When the gas-phase reaction GeF4(SMe2) → GeF4 + Me2S is calculated with a collision-limit estimate on r2SCAN-D4//PBE0-D3(BJ) (remark: not checked against measurements), the log10 of an upper bound on the high-pressure rate constant in s⁻¹ (200 °C) is 11.6 and the log10 of an upper bound on the high-pressure rate constant in s⁻¹ (300 °C) is 12.6.
We ran PBE0-D3(BJ)//ωB97X-D3(BJ) on the gas-phase dissociative electron attachment e⁻ + SiH2(NHtBu)2 → SiH(NHtBu)2 + H⁻ (remark: not checked against measurements) and found that its thermochemical threshold energy at 0 K is 3.17 eV.
We ran r2SCAN+rVV10//PBE0-D3(BJ) on the gas-phase reaction Ti(N(CH3)2)4 → Ti(CH3NCH2)(N(CH3)2)2 + HN(CH3)2 (remark: not checked against measurements) and found that its reaction enthalpy at 298 K is 213.4 kJ/mol.
We ran RPBE//rev-vdW-DF2 on the reaction HI* → H* + I* on Al-terminated γ-TiAl(110) (remark: not checked against measurements) and found that its reaction energy (each species adsorbed separately) is -1.58 eV.
We ran DFT (r2SCAN) on an H atom (of a hydroxyl; nearest O at 1.003 and 1.57 Å; its O has Ga at 1.85 Å (which has 4 O), In at 2.11 Å (6 O)) at interstitial H (charge +1; as a hydroxyl; nearest metals Ga at 2.5 Å, Ga at 2.5 Å, In at 2.6 Å, Ga at 2.9 Å and Ga at 3.3 Å) in amorphous indium gallium zinc oxide with an atomic ratio of In:Ga:Zn = 1:2:1 (remark: such values missed their lab check, which had only other elements; a learned potential made the glass) and found that its quadrupole coupling C_Q of ²H is 0.183 MHz and its field-gradient asymmetry η is 0.07.
When the band of the O-H stretch of weakly hydrogen-bonded OH bonded to Ga (2 modes per cell) on hydroxylated β-Ga2O3(010), with 5.8 terminal OH and 5.8 bridging OH per nm² (1.4 nm² cell) is calculated with r2SCAN+rVV10 (remark: noisy force constants), the Cartesian force constant between the bond's two atoms (along the bond) is 47.9 eV/Å².
We ran HSE06 on r2SCAN geometries on an interstitial Ru impurity in a-Si:H with hydrogen concentration of 10 at.% (Fermi level at mid-gap) (remark: not checked against measurements; a learned potential made the glass) and found that its most stable charge state is 0.00 e.
We ran HSE06 on r2SCAN+rVV10 geometries on tetragonal (P42/nmc) ZrO2 with Nd on 18.8% of the cation sites and compensating vacancies on 4.69% of the O sites (stress-free, one quasi-random Zr26Nd6O61 cell) (remark: the same calculation in r2SCAN+rVV10 missed its lab check; the tetragonal cell is distorted, and is tetragonal only on average; nearer to cubic than to tetragonal) and found that its energy relative to the monoclinic phase is -68.3 meV per formula unit.
We ran r2SCAN on HSE06 geometries on a Si self-interstitial in zinc-blende SiGe in F-43m (an ordered alloy, charge +1, spin 1/2, about C1 symmetry, nucleus: Ge with 5 Si at 2.39 to 2.76 Å and 2 Ge at 2.49 to 2.77 Å, part of the defect, 2.39 Å from the atom with the most spin) (remark: this charge is never the stable one; sensitive to the k-mesh) and found that its net spin on the atom (in its Voronoi cell) is 0.055 electrons.
When the reaction HCl + Ti(OH)3(OTiF(OH)2) → TiFCl(OH)2 + Ti(OH)4 in aqueous solution (undissociated molecules at 1 mol/L in pure water, no explicit solvent) is calculated with PBE0-D3(BJ)/SMD//B3LYP-D4 (remark: checked against only a few measurements), the Gibbs energy of reaction at 25 °C is -18.0 kJ/mol.
We ran transition-state theory on rev-vdW-DF2//r2SCAN+rVV10 on the reaction H* + H* → H2(g) (recombinative desorption) at facing atoms of two dimer rows (Si-H and Si-H) on H-passivated Si(001)-(2×1) (2.36 nm² cell) (remark: r2SCAN+rVV10 missed its lab check on barriers) and found that its log10 of the rate constant of crossing the barrier in s⁻¹ (400 °C) is -3.2, its log10 of the rate constant of crossing the barrier in s⁻¹ (600 °C) is 0.7, its log10 of the rate constant of crossing the barrier in s⁻¹ (800 °C) is 3.1 and its log10 of the rate constant of crossing the barrier in s⁻¹ (1000 °C) is 4.8.
We ran r2SCAN on HSE06 geometries on N replacing O in baddeleyite-type hafnia (charge 0, spin 1/2, on the O site with 3 Hf at a mean 2.08 Å, about C1 symmetry, nucleus: Hf with 6 O at 2.03 to 2.25 Å and 1 N at 2.18 Å, 2.18 Å from the atom with the most spin) (remark: this charge is never the stable one) and found that its net spin on the atom (in its Voronoi cell) is -0.007 electrons.
When Al(CH3)Cp adsorbed on Al/Co-terminated CoAl(110) is calculated with rev-vdW-DF2, the shortest bond from adsorbate Al to surface Co is 2.45 Å, the shortest bond from adsorbate Al to surface Al is 2.55 Å, the shortest bond from adsorbate C to surface Co is 2.07 Å, the shortest bond from adsorbate C to surface Al is 2.24 Å, the longest Al-C bond length within the adsorbate is 2.22 Å and the longest C-C bond length within the adsorbate is 1.52 Å.
When OH adsorbed on CH-precovered Ir(111) with 7.8 CH per nm² (1.03 nm² cell) is calculated with r2SCAN+rVV10//rev-vdW-DF2 (remark: the same calculation in rev-vdW-DF2 missed its lab check on clean surfaces), the formation energy (against H2O(g) and H2(g)) is 0.14 eV and the change in adsorption energy from the clean surface (positive if weaker) is 0.04 eV.
We ran ωB97M-V/C-PCM//B3LYP-D4 on the aqueous cleavage of the Si-N bond of Si(OH)3-NH2 (a cluster model of silicon nitride) by water (helped by HF) (3 further explicit waters, etchant at 1 mol/L, associative path) (remark: this method missed its lab check; the change with temperature is unreliable; another path, with a much lower barrier, may be taken instead; ωB97M-V's Si-N barriers are far below those from measured etch rates) and found that its log10 of the Eyring rate per bond in s⁻¹ (80 °C, 1 mol/L of etchant) is 9.2.
When the gas-phase reaction PtMe2(cod) + HF → PtMeF(cod) + CH4 (cod: 1,5-cyclooctadiene) is calculated with r2SCAN-D4//PBE0-D3(BJ) (remark: not checked against measurements; the barrier from the reactants' complex may be much higher), the activation enthalpy at 298 K (one step, from separated reactants) is 61.7 kJ/mol.
When Al on Si's site next to interstitial H in beta-Si3N4 in P63/m (charge -1, spin 1/2, about Cs symmetry, nucleus: N with 3 Si at 1.73 to 1.75 Å, 2.46 Å from the atom with the most spin) is calculated with PBEsol on HSE06 geometries (remark: this charge is never the stable one), the isotropic ¹⁴N hyperfine coupling a is 3.64 MHz, the axial ¹⁴N hyperfine coupling b (A∥ = a + 2b) is 2.71 MHz, the quadrupole coupling eQVzz/h of ¹⁴N is -2.12 MHz and the net spin on the atom (in its Voronoi cell) is 0.047 electrons.
When the aqueous half-reaction [Ru(NH3)(H2O)5]³⁺ + e⁻ ⇌ [Ru(NH3)(H2O)5]²⁺ is calculated with PBE0-D3(BJ)/SMD//B3LYP-D4 with 12 explicit outer waters (remark: the method's mean absolute error on like measurements is 0.19 V), the standard reduction potential vs SHE is 0.09 V.
When the reaction La-O + NH3 → La-NH2 + H-O of one molecule with one La-O bond in non-crystalline LaAlO3 (at one 2.59 Å bond picked as typical, with the attacked La bonded to 7 O, and the leaving O to 1 Al and 3 La at angles of 92°, 99° and 102° to the bond) is calculated with PBE0-D3(BJ) on r2SCAN+rVV10 geometries (remark: the same calculation in r2SCAN+rVV10 missed its lab check on reaction energies; a learned potential made the glass; other bonds change too; the search is unsure in glasses with a metal), the reaction energy (from the free gas and the empty glass, negative if favourable) is 1.29 eV.
When the transition state of the gas-phase ligand metathesis of MoOCl3 with Si2H6 yielding MoH(O)Cl2 and SiH3SiH2Cl (doublet path) is calculated with ωB97X-D3(BJ), the Si-Cl distance (forming bond) is 2.36 Å and the Si-Cl Mayer bond order (forming bond) is 0.60.
When the dissociation of C2F5I into CF2ICF2 and F in the gas phase (parent molecule: pentafluoroiodoethane) is calculated with B2GP-PLYP-D3(BJ)//ωB97X-D3(BJ) (remark: not checked against measurements), the bond dissociation energy at 0 K is 5.12 eV.
We ran DFT (r2SCAN) on interstitial Cl in amorphous InGaZnO4 of low density (5.24 g/cm³) (at a site where it rests at charge -1 as a chloride ion, with Cl bonded to Zn at 2.41 Å, In at 2.63 Å, Fermi level at the conduction band minimum, against ½Cl2) (remark: a learned potential made the glass; not checked against measurements; one site in one model) and found that its formation energy (charge -1) is -1.38 eV.
We ran HISS + transition-state theory with a kT/h prefactor on the nitrogen vacancy near the interface between hexagonal BN and monolayer WSe2 (1.9 Å into the h-BN from interface 1, total charge +2, reaction: H in the N vacancy → the vacancy + H on a nearby anion) (remark: one path at one site in one model; not checked against measurements) and found that its log10 of the zero-point-corrected forward rate per second (at 125 °C) is -11.6, its log10 of the zero-point-corrected forward rate per second (at 400 °C) is -1.3, its log10 of the zero-point-corrected reverse rate per second (at 125 °C) is -5.6 and its log10 of the zero-point-corrected reverse rate per second (at 400 °C) is 2.2.
When an Ru monomer at an A step, the kind with square microfacets, on Ru(0001) is calculated with transition-state theory on PBEsol (remark: the same calculation in r2SCAN+rVV10 missed its lab check on barriers), the rate per path of hopping along the step's foot (25 °C) is 4.7e-09 s⁻¹, the rate per path of hopping along the step's foot (100 °C) is 8.2e-05 s⁻¹, the rate per path of hopping along the step's foot (250 °C) is 5.7 s⁻¹ and the rate per path of hopping along the step's foot (400 °C) is 2700 s⁻¹.
When the gas-phase reaction TiCl4 + Si(CH3)(OSiH3)3 → Ti(CH3)Cl3 + SiCl(OSiH3)3 (second reactant: a molecular model of a methyl; surface modeled: a low-k organosilicate) is calculated with PBE0-D3(BJ)//ωB97X-D3(BJ) (remark: not checked against measurements; another of the model's groups binds in the highest saddle, which may lie too low), the activation enthalpy at 298 K (from separated reactants, singlet path) is 151.7 kJ/mol.
When a slab model of the orthorhombic Pbcn Hf0.5Zr0.5O2 (111) surface (free-standing, 3 cation layers) (indexed on a 4.9 × 5.7 × 5.2 Å cell, Hf and Zr in alternate planes, bare) is calculated with HSE06 on r2SCAN+rVV10 geometries (remark: not checked against measurements; it may have no barrier to the lower form; only metastable; the k-mesh can miss a band edge), the electron affinity (from the bulk band edge, face with the higher vacuum level) is 2.23 eV and the electron affinity (from the bulk band edge, face with the lower vacuum level) is 2.13 eV.
We ran scalar-relativistic PBE0 on an isolated pair of neutral As and Kr atoms (lowest electronic state found, relative to the separate atoms) (remark: not checked against measurements) and found that its interaction energy (2.2 Å apart) is 2.347 eV, its interaction energy (2.4 Å apart) is 1.758 eV, its interaction energy (2.6 Å apart) is 1.011 eV, its interaction energy (2.8 Å apart) is 0.549 eV, its interaction energy (3 Å apart) is 0.292 eV and its interaction energy (3.25 Å apart) is 0.127 eV.
We ran ωB97X-D3(BJ) on gaseous Ga(CH3)2I and found that its dipole moment is 2.83 D.
When the gas-phase reaction AsH2Cl → AsH2 + Cl is calculated with ωB97M-V//PBE0-D3(BJ), the bond dissociation enthalpy at 298 K is 307.2 kJ/mol, the Gibbs energy of reaction at 298 K and 1 bar is 271 kJ/mol, the Gibbs energy of reaction at 500 K and 1 bar is 246 kJ/mol and the Gibbs energy of reaction at 700 K and 1 bar is 221 kJ/mol.
We ran DLPNO-CCSD(T)/CBS//B3LYP-D4 plus ωB97M-V/SMD solvation on the aqueous cleavage of the Si-C bond of Si(OH)3-C2H5 (a cluster model of a low-k film, as made or after a plasma) by water (3 further explicit waters, in pure water, dissociative path) (remark: this method missed its lab check) and found that its Gibbs energy of the reactant complex relative to the separated reactants (25 °C) is 16.5 kJ/mol, its Gibbs energy of the first transition state relative to the separated reactants (Si-C breaks and 3 H transfers, 25 °C) is 217.8 kJ/mol, its Gibbs energy of the intermediate relative to the separated reactants (with the bond broken and nothing in its place, 25 °C) is 124.5 kJ/mol and its Gibbs energy of the product complex relative to the separated reactants (25 °C) is -76.5 kJ/mol.
When a vanadium-substituted S site in free-standing monolayer 2H-MoS2 is calculated with r2SCAN+rVV10 + SOC (remark: such values missed their lab check), the transition level above valence band (+1/0) is 0.28 eV, the transition level below conduction band (+1/0) is 1.45 eV, the transition level relative to the vacuum level (+1/0) is -5.85 eV, the transition level above valence band (0/-1) is 1.61 eV, the transition level below conduction band (0/-1) is 0.12 eV and the transition level relative to the vacuum level (0/-1) is -4.51 eV.
We ran transition-state theory on optB88-vdW//r2SCAN+rVV10 on the reaction SiMe3(NMe2) → C5H14NSi* + H* (by C-H scission; SiMe3(NMe2) = (dimethylamino)trimethylsilane) on bare Mo(110) (1.12 nm² cell, gas at 10 Pa) (remark: r2SCAN+rVV10 missed its lab check on sticking probabilities; assumes that the H is carried off) and found that its log10 of the net rate per site in s⁻¹, ignoring competing reactions (150 °C) is 4.4, its log10 of the net rate per site in s⁻¹, ignoring competing reactions (250 °C) is 4.2, its log10 of the net rate per site in s⁻¹, ignoring competing reactions (350 °C) is 3.6 and its log10 of the net rate per site in s⁻¹, ignoring competing reactions (450 °C) is 2.9.